an isolated pair of neutral Rb and Cs atoms, lowest electronic state found, spin-unrestricted / scalar-relativistic CCSD(T) (remark: unlike r2SCAN's) / net unpaired electron count at an internuclear distance of 1.3 Å 2 / net unpaired electron count at an internuclear distance of 1.5 Å 0.00
CH<sub>3</sub>NH<sub>2</sub>* dissociation into CH<sub>3</sub>* and NH<sub>2</sub>* on Mo(111) / harmonic transition-state theory on optB88-vdW//rev-vdW-DF2 (remark: the same calculation in rev-vdW-DF2 missed its lab check on barriers) / log10(k<sub>f</sub>/s⁻¹) at 200 °C -2.4 / log10(k<sub>f</sub>/s⁻¹) at 300 °C 0.3 / log10(k<sub>f</sub>/s⁻¹) at 400 °C 2.2 / common logarithm of the rate constant of the back reaction in s⁻¹ per site, at 300 °C and unit coverages -9.0 / log10 of the reactive sticking coefficient at 300 °C -5.1
adatom on Ir(111), reaction Ir* + 2 HCl(g) + CO(g) → IrCl2(CO)(g) + H2(g) at the added Ir atom (originally bonded to 3 Ir), 1.59 nm² slab cell / r²SCAN+rVV10 (remark: not checked against measurements) / overall ΔE per removed atom -0.92 eV
diamond cubic Si in Fd-3m, Co on Si's site / r²SCAN with HSE06 band edges (remark: a further charge may be stable; this method missed its lab check) / maximum stable charge state, q<sub>max</sub> 1 e / q<sub>min</sub> (lowest stable charge state) -1 e
bare α-Al2O3(0001), ordered monolayer of the thiol C11H24OS (R-SH → RS* + H*, R = 11-hydroxyundecyl, H* on a surface anion), 2.56 molecules per nm², 1 per cell / rev-vdW-DF2 (remark: this kind of calculation missed its lab check; such tilts were far too large) / chain tilt angle from the surface normal 66 deg
beta-gallia in C2/m, Ge substitutional on Ga, Ga_tet site, +1 charge state, n<sub>def</sub> = 1×10²⁰ cm⁻³, scattering by free carriers not included / PBEsol (partly with r²SCAN force constants) + T-matrix and Boltzmann transport (remark: the same calculation in r2SCAN missed its lab check on dopants that give free carriers; the defect's scattering is probably a little low) / mean phonon-defect scattering rate τ⁻¹ at 1.5 THz from the force-constant perturbation V<sub>K</sub> alone 0.20 ns⁻¹ / mean phonon-defect scattering rate τ⁻¹ at 2 THz from the force-constant perturbation V<sub>K</sub> alone 1.2 ns⁻¹ / mean phonon-defect scattering rate τ⁻¹ at 3 THz from the force-constant perturbation V<sub>K</sub> alone 5.1 ns⁻¹ / mean phonon-defect scattering rate τ⁻¹ at 4 THz from the force-constant perturbation V<sub>K</sub> alone 16 ns⁻¹ / mean phonon-defect scattering rate τ⁻¹ at 6 THz from the force-constant perturbation V<sub>K</sub> alone 21 ns⁻¹
titanium mononitride in Fm-3m, strained along the (111) plane normal, no lateral cell relaxation / RPBE (remark: past the first instability in r2SCAN) / tensile Cauchy stress σ at a strain of 33% 84.2 GPa / tensile Cauchy stress σ at a strain of 36% 86.7 GPa / tensile Cauchy stress σ at a strain of 39% 88.5 GPa / tensile Cauchy stress σ at a strain of 42% 89.5 GPa / tensile Cauchy stress σ at a strain of 45% 89.8 GPa / tensile Cauchy stress σ at a strain of 48% 89.0 GPa
polar orthorhombic (Pca21) HfO2 with Al on 6.25% of the cation sites and compensating vacancies on 1.56% of the O sites, (111) film at -1% biaxial strain, one quasi-random Hf30Al2O63 cell, uniform polarization reversal with oxygen crossing the cation planes, through Pbcm / DFT-r2SCAN (remark: the same calculation in r2SCAN+rVV10 missed its lab check; real films switch at far lower fields) / intrinsic switching field from the maximum slope of the energy path, forward 20.0 MV/cm / intrinsic coercive field from the maximum slope of the switching path, backward 16.9 MV/cm
N on O's site in amorphous InGaZnO4 (cooled at 270 K/ps), at an O site originally bonded to Ga at 1.89 Å, Zn at 2.04 Å, Zn at 2.04 Å, Zn at 2.10 Å / HSE06 (relaxed in HSE06) (remark: a learned potential made the glass; not checked against measurements, and a related check on crystals missed; the RPA puts such levels lower in energy; one site in one model; may include the glass's own relaxation) / E<sub>c</sub> − ε(1-/1+) 0.70 eV
molybdenum disilicide in I4/mmm, unsupported 2.96-nm-thick nanosheet with (101) faces, made, slab of 30 atomic layers cleaved to leave Si 0.99 Å above the underlying Mo plane on each face / DFT-r2SCAN (remark: this method missed its lab check on elements' work functions) / work function 5.08 eV
LiLaSn<sub>2</sub> in Cmcm, r2SCAN-optimized geometry with lattice parameters c < a < b / DFT-r2SCAN / G/A (ballistic) across (001) 0.277 ×10¹⁵ S/m² / G/A (ballistic) across (100) 0.283 ×10¹⁵ S/m² / G/A (ballistic) across (010) 0.120 ×10¹⁵ S/m² / G/A (ballistic) across (110) 0.278 ×10¹⁵ S/m² / G/A (ballistic) across (101) 0.259 ×10¹⁵ S/m² / G/A (ballistic) across (011) 0.273 ×10¹⁵ S/m²
amorphous SiOCN with 11% H (modelled as Si40O40N18C10H14), reaction Si-O + HF → Si-F + H-O of one molecule with one Si-O bond, at one 1.62 Å bond picked as typical, with the attacked Si bonded to 3 O and 1 N, and the leaving O to 2 Si at an angle of 120° to the bond / r²SCAN on r²SCAN+rVV10 geometries (remark: not checked against measurements; the glass is a bond-switching model) / reactant complex energy with respect to the isolated molecule and the empty glass -0.36 eV
gas-phase EI fragmentation AsH<sub>3</sub> + e⁻ → [AsH<sub>2</sub>]⁺ + H + 2e⁻ / PBE0-D3(BJ)//ωB97X-D3(BJ) / E<sub>th</sub> (thermochemical, 0 K) 12.53 eV
RuCl2(CO)(ads) → RuCl(CO)(ads) + Cl(ads) on the Ru(0001) surface / harmonic transition-state theory on r²SCAN+rVV10//rev-vdW-DF2 (remark: the same calculation in rev-vdW-DF2 missed its lab check on barriers; the saddle is mainly another motion than the bond's breaking) / log10(k<sub>f</sub>/s⁻¹) at 200 °C 13.0 / log10(k<sub>f</sub>/s⁻¹) at 300 °C 13.0 / log10(k<sub>f</sub>/s⁻¹) at 400 °C 13.0 / common logarithm of the rate constant of the back reaction in s⁻¹ per site, at 300 °C and unit coverages 6.1
H_i point defect near the interface of a-ZrO<sub>2</sub> on a-SiO<sub>2</sub>, 4.6 Å inside a-ZrO<sub>2</sub> from interface 1, coordinated by 1 O (q = +1) or 3 Zr (q = -1) / DFT-r2SCAN (remark: one site in one model; the H stays a proton, with its electrons on the stack's own atoms; its depth differs with its charge; the same calculation in HSE06 missed its lab check) / U_eff (q = 0) -4.08 eV
self-standing TiO<sub>2</sub>(100) film of 2 cationic layers derived from the bulk brookite structure, Miller indices referred to a 9.2 × 5.4 × 5.1 Å cell, clean surface / r²SCAN+rVV10 (remark: not checked against measurements; these methods wrongly put other TiO2 phases below rutile) / relative energy of the corresponding bulk phase (bulk rutile, P42/mnm, taken as zero) -15.8 meV per cation